{"formula": "amorphous InGaZnO4 of low density (5.53 g/cm³)", "case": "O atom (bonded to 1 In, 1 Ga and 1 Zn; 3.73 Å from the defect) at an O vacancy holding one H (charge -1; as H on metal; the missing O was bonded to 3 In and 1 Ga; nearest metals Ga at 2.0 Å, In at 2.2 Å, In at 2.3 Å, In at 2.7 Å and In at 3.0 Å)", "xc": "r2SCAN", "remark": "such values missed their lab check; a learned potential made the glass; metals trap two of the electrons, and in HSE06 such forms are almost never as stable as charge +1; the sign means little, as η is near 1", "¹⁷O quadrupolar coupling constant C_Q [MHz]": 5.31, "EFG asymmetry parameter η": 0.98}
{"formula": "In-Ga-Zn oxide (amorphous, 4:2:3 metal atomic ratio)", "case": "O atom (bonded to 3 In; to 3 In and 1 Zn without the defect; 2.67 Å from the defect) at an O vacancy holding one H (charge -1; as H on metal; the missing O was bonded to 1 In, 1 Ga and 2 Zn; nearest metals Ga at 1.7 Å, Zn at 2.1 Å, In at 2.5 Å, Zn at 2.9 Å and Zn at 3.5 Å)", "xc": "HSE06 on r²SCAN geometries", "remark": "such values missed their lab check; a learned potential made the glass; it may ionize in a larger cell; metals trap two of the electrons, and in HSE06 such forms are almost never as stable as charge +1", "¹⁷O quadrupolar coupling constant C_Q [MHz]": 4.99}
{"formula": "In-Ga-Zn oxide (amorphous, 1:2:1 metal atomic ratio)", "case": "O atom (bonded to 2 Ga and 2 Zn at 1.90 to 2.14 Å), defect-free, quenched sample 2", "xc": "r2SCAN", "remark": "such values missed their lab check; a learned potential made the glass", "¹⁷O quadrupolar coupling constant C_Q [MHz]": -2.81, "EFG asymmetry parameter η": 0.66}
{"formula": "In-Zn-O in the amorphous phase (In:Zn at. ratio 1:3)", "case": "O atom (bonded to 1 In and 2 Zn; to 3 In and 1 Zn without the defect; 1.33 Å from the defect) at interstitial H (charge -1; as a hydroxyl; nearest metals Zn at 2.2 Å, In at 2.4 Å, Zn at 2.5 Å, In at 2.6 Å and Zn at 2.6 Å)", "xc": "r2SCAN", "remark": "such values missed their lab check; a learned potential made the glass; it may ionize in a larger cell; metals trap two of the electrons, and in HSE06 such forms are almost never as stable as charge +1; includes a lasting rearrangement of the glass; the sign means little, as η is near 1", "¹⁷O quadrupolar coupling constant C_Q [MHz]": 2.45, "EFG asymmetry parameter η": 0.98}
{"formula": "In-Ga-Zn oxide (amorphous, 3:1:1 metal atomic ratio)", "case": "O atom (bonded to 2 In, 1 Ga and 1 Zn; to 2 In and 1 Zn without the defect; 1.64 Å from the defect) at an O vacancy holding one H (charge -1; as H on metal; the missing O was bonded to 2 In and 1 Zn; nearest metals Ga at 1.1 Å, Zn at 1.8 Å, Zn at 2.0 Å, In at 3.3 Å and Zn at 3.4 Å)", "xc": "HSE06 on r²SCAN geometries", "remark": "such values missed their lab check; a learned potential made the glass; it may ionize in a larger cell; metals trap two of the electrons, and in HSE06 such forms are almost never as stable as charge +1", "¹⁷O quadrupolar coupling constant C_Q [MHz]": -2.75}
{"formula": "In-Ga-Zn oxide (amorphous, 1:1:4 metal atomic ratio)", "case": "O atom (bonded to 1 Ga and 2 Zn; 2.89 Å from the defect) at interstitial H (charge +1; as a hydroxyl; nearest metals Ga at 2.5 Å, Zn at 2.5 Å, Zn at 2.6 Å, Zn at 2.7 Å and In at 2.8 Å)", "xc": "HSE06 on r²SCAN geometries", "remark": "such values missed their lab check; a learned potential made the glass", "¹⁷O quadrupolar coupling constant C_Q [MHz]": 4.17}
{"formula": "amorphous In-Zn oxide (In:Zn = 1:1)", "case": "O atom (bonded to 1 In and 3 Zn; 3.18 Å from the defect) at an O vacancy (charge +2; the missing O was bonded to 1 In and 3 Zn; nearest metals Zn at 1.9 Å, In at 2.1 Å, Zn at 2.2 Å, Zn at 3.1 Å and Zn at 3.2 Å)", "xc": "LAK on r²SCAN geometries", "remark": "such values missed their lab check; a learned potential made the glass", "¹⁷O quadrupolar coupling constant C_Q [MHz]": -1.16}
{"formula": "In-Zn-O in the amorphous phase (In:Zn at. ratio 1:5)", "case": "O atom (bonded to 1 In and 3 Zn; 3.12 Å from the defect) (the higher in coupling of 2 such) at an O vacancy (charge 0; the missing O was bonded to 3 In; nearest metals In at 1.8 Å, In at 1.9 Å, In at 2.3 Å, Zn at 3.1 Å and Zn at 3.2 Å)", "xc": "r2SCAN", "remark": "such values missed their lab check; a learned potential made the glass; the sign means little, as η is near 1", "¹⁷O quadrupolar coupling constant C_Q [MHz]": 2.51, "EFG asymmetry parameter η": 0.96}